DFT results

hexagonal Cu3Sn [P63/mmc, no. 194]
functional: PBEsol + Boltzmann transport
remark: the same calculation in r2SCAN missed its lab check
a-axis phonon-limited resistivity at 295 K: 7.31 μΩ cm
electron-phonon resistivity at 295 K along [001]: 6.12 μΩ cm
direction-averaged phonon-limited resistivity at 295 K: 6.86 μΩ cm

tetragonal Pd2Be [I4/mmm, no. 139]
functional: r²SCAN + Boltzmann transport
remark: this method missed its lab check
a-axis phonon-limited resistivity at 295 K: 2.92 μΩ cm
electron-phonon resistivity at 295 K along [001]: 4.77 μΩ cm
direction-averaged phonon-limited resistivity at 295 K: 3.35 μΩ cm

AuCu3-type YPd3
functional: r²SCAN + Boltzmann transport with electron-phonon scattering
remark: this method missed its lab check
ρph(295 K): 6.75 μΩ cm
λ_mfp at 295 K, from ρλ/ρe-ph: 24.6 nm

bcc Li
functional: PBEsol + Boltzmann transport
ρph(295 K): 11.0 μΩ cm
ρph(373 K): 14.3 μΩ cm
ρph(673 K): 26.1 μΩ cm

tetragonal Mg [I4/mmm, no. 139]
functional: r²SCAN + Boltzmann transport with electron-phonon scattering
remark: in the main functional it relaxed into a higher symmetry; the lattice has imaginary phonons at 295 K in one or more functionals
a-axis phonon-limited resistivity at 295 K: 3.29 μΩ cm
electron-phonon resistivity at 295 K along [001]: 3.29 μΩ cm
resistivity due to phonon scattering at T = 295 K (1/σ_avg, with σ averaged over directions): 3.29 μΩ cm
λ_mfp at 295 K, from ρλ/ρe-ph: 24.8 nm

fluorite-type CoSi2
functional: RPBE + Boltzmann transport
remark: the same calculation in r2SCAN missed its lab check
ρph(295 K): 10.5 μΩ cm
ρph(373 K): 13.9 μΩ cm
ρph(673 K): 26.5 μΩ cm

body-centered cubic Nb
functional: PBEsol + Boltzmann transport with electron-phonon scattering
ρph(295 K): 15.8 μΩ cm
λ_mfp at 295 K, from ρλ/ρe-ph: 2.42 nm

beta-MoGe2
functional: RPBE + Boltzmann transport with electron-phonon scattering
remark: the same calculation in r2SCAN missed its lab check
a-axis phonon-limited resistivity at 295 K: 59.1 μΩ cm
electron-phonon resistivity at 295 K along [001]: 23.6 μΩ cm
resistivity due to phonon scattering at T = 295 K (1/σ_avg, with σ averaged over directions): 39.4 μΩ cm
λ_mfp at 295 K, from ρλ/ρe-ph: 8.80 nm

rock-salt LaS [Fm-3m, no. 225]
functional: r²SCAN + Boltzmann transport with electron-phonon scattering
remark: this method missed its lab check; without dispersion, so weakly bound layers or chains may lie too far apart
ρph(295 K): 17.4 μΩ cm
λ_mfp at 295 K, from ρλ/ρe-ph: 6.55 nm

Nb2AlC MAX phase
functional: r²SCAN + Boltzmann transport with electron-phonon scattering
remark: this method missed its lab check
a-axis phonon-limited resistivity at 295 K: 11.9 μΩ cm
electron-phonon resistivity at 295 K along [001]: 58.6 μΩ cm
resistivity due to phonon scattering at T = 295 K (1/σ_avg, with σ averaged over directions): 16.2 μΩ cm
λ_mfp at 295 K, from ρλ/ρe-ph: 7.96 nm

L12 PtCu3
functional: r²SCAN + Boltzmann transport with electron-phonon scattering
remark: this method missed its lab check
ρph(295 K): 3.15 μΩ cm
λ_mfp at 295 K, from ρλ/ρe-ph: 28.0 nm

hexagonal Ru2B3 [P63/mmc, no. 194]
functional: PBEsol + Boltzmann transport
remark: the same calculation in r2SCAN missed its lab check
a-axis phonon-limited resistivity at 295 K: 4.31 μΩ cm
electron-phonon resistivity at 295 K along [001]: 8.17 μΩ cm
direction-averaged phonon-limited resistivity at 295 K: 5.12 μΩ cm

rock-salt ScSb
functional: r²SCAN + Boltzmann transport with electron-phonon scattering
remark: this method missed its lab check; without dispersion, so weakly bound layers or chains may lie too far apart
ρph(295 K): 16.6 μΩ cm
λ_mfp at 295 K, from ρλ/ρe-ph: 29.8 nm

AlB2-type NbB2
functional: RPBE + Boltzmann transport
remark: the same calculation in r2SCAN missed its lab check
a-axis phonon-limited resistivity at 295 K: 9.89 μΩ cm
electron-phonon resistivity at 295 K along [001]: 9.84 μΩ cm
direction-averaged phonon-limited resistivity at 295 K: 9.87 μΩ cm

orthorhombic LaNiC2 [Amm2, no. 38], lattice constants ordered as a < b < c
functional: RPBE + Boltzmann transport with electron-phonon scattering
remark: the same calculation in r2SCAN missed its lab check
a-axis phonon-limited resistivity at 295 K: 73.6 μΩ cm
b-axis phonon-limited resistivity at 295 K: 99.3 μΩ cm
electron-phonon resistivity at 295 K along [001]: 123 μΩ cm
resistivity due to phonon scattering at T = 295 K (1/σ_avg, with σ averaged over directions): 94.4 μΩ cm
λ_mfp at 295 K, from ρλ/ρe-ph: 1.84 nm

NiAs-type NiBi [P63/mmc, no. 194]
functional: r²SCAN+SOC + Boltzmann transport
remark: the same calculation in r2SCAN missed its lab check
a-axis phonon-limited resistivity at 295 K: 12.5 μΩ cm
electron-phonon resistivity at 295 K along [001]: 16.5 μΩ cm
direction-averaged phonon-limited resistivity at 295 K: 13.6 μΩ cm